ωB97M-V//ωB97X-D3(BJ) gives the gas-phase reaction CoCp(CO) + Si(OH)(OSiH3)3 → CoH(OSi(OSiH3)3)Cp(CO) (second reactant: a molecular model of a lone silanol; surface modeled: silica) a Eckart tunneling factor at the highest transition state (100 °C, singlet path) of 3.2, a Eckart tunneling factor at the highest transition state (200 °C, singlet path) of 2, a Eckart tunneling factor at the highest transition state (300 °C, singlet path) of 1.6 and a Eckart tunneling factor at the highest transition state (400 °C, singlet path) of 1.4.

ωB97M-V//ωB97X-D3(BJ) gives the gas-phase protolysis MoCp(CO)2(NO) + HCOOH → Mo(HCOO)(CO)2(NO) + CpH a Eckart tunneling factor at the highest transition state (100 °C) of 3.6, a Eckart tunneling factor at the highest transition state (200 °C) of 2.2, a Eckart tunneling factor at the highest transition state (300 °C) of 1.7 and a Eckart tunneling factor at the highest transition state (400 °C) of 1.5.

ωB97M-V//ωB97X-D3(BJ) predicts that PtCl2(CO)2 + CH4 → PtH(CH3)Cl2(CO)2 (gas phase, oxidative addition) has a Eckart tunneling factor at the highest transition state (100 °C) of 1.8, a Eckart tunneling factor at the highest transition state (200 °C) of 1.4, a Eckart tunneling factor at the highest transition state (300 °C) of 1.3 and a Eckart tunneling factor at the highest transition state (400 °C) of 1.2.

ωB97M-V//ωB97X-D3(BJ) predicts that Rh(acac) + CH3OH → RhH(CH3O)(acac) (oxidative addition, gas phase) (acac: acetylacetonate) has a Eckart tunneling factor at the highest transition state (100 °C, singlet path) of 1, a Eckart tunneling factor at the highest transition state (200 °C, singlet path) of 1, a Eckart tunneling factor at the highest transition state (300 °C, singlet path) of 1 and a Eckart tunneling factor at the highest transition state (400 °C, singlet path) of 1.

ωB97M-V//ωB97X-D3(BJ) predicts that the vapor-phase ligand metathesis of Ga(CH3)3 with SiH2Cl2 giving GaH(CH3)2 and SiHCl2CH3 has a Eckart tunneling factor at the highest transition state (100 °C) of 1, a Eckart tunneling factor at the highest transition state (200 °C) of 1, a Eckart tunneling factor at the highest transition state (300 °C) of 1 and a Eckart tunneling factor at the highest transition state (400 °C) of 1.

ωB97M-V//ωB97X-D3(BJ) predicts that the formation of AlF2 and HF from AlF3 and a free H atom via gas-phase abstraction has a Eckart tunneling factor at the highest transition state (100 °C) of 1, a Eckart tunneling factor at the highest transition state (200 °C) of 1, a Eckart tunneling factor at the highest transition state (300 °C) of 1 and a Eckart tunneling factor at the highest transition state (400 °C) of 1.

ωB97M-V//ωB97X-D3(BJ) gives the vapor-phase ligand metathesis of HfF4 with SiH2Cl2 giving HfHF3 and SiHCl2F a Eckart tunneling factor at the highest transition state (100 °C) of 1, a Eckart tunneling factor at the highest transition state (200 °C) of 1, a Eckart tunneling factor at the highest transition state (300 °C) of 1 and a Eckart tunneling factor at the highest transition state (400 °C) of 1.

ωB97M-V//ωB97X-D3(BJ) predicts that the vapor-phase ligand metathesis of B(CH3)3 with Zn(C2H5)2 giving B(CH2CH3)(CH3)2 and Zn(C2H5)(CH3) has a Eckart tunneling factor at the highest transition state (100 °C) of 1, a Eckart tunneling factor at the highest transition state (200 °C) of 1, a Eckart tunneling factor at the highest transition state (300 °C) of 1 and a Eckart tunneling factor at the highest transition state (400 °C) of 1.